Simulation summary

Calculations on CsRb2MgF5 [Immm] with r2SCAN + SOC yield a spin-orbit-induced spin splitting in the valence band of 0.00 meV, a spin-splitting parameter α of the valence band of 0.00 eV Å, a SOC-induced conduction-band spin splitting of 0.00 meV and a spin-splitting coefficient αCB of 0.00 eV Å.
With r2SCAN, we obtain for Sc2AuIn [P4/mmm] an atomic volume of 21 Å3/atom.
With r2SCAN, we obtain for orthorhombic bismuth titanate [Aea2] a number of electrons in occupied 2p states per O atom of 4.9 and a VBM-referenced center of mass of the occupied O 2p partial DOS of -2.47 eV.
With r2SCAN+rVV10, we obtain for Sr2InGaSe5 [Cmc21] a shear modulus μ of 21.5 GPa, an E of 55.6 GPa, a Poisson ratio (ν) of 0.29, a calculated density of 5.32 g/cm^3, a bulk modulus B of 43.2 GPa and a universal elastic anisotropy index of 1.7.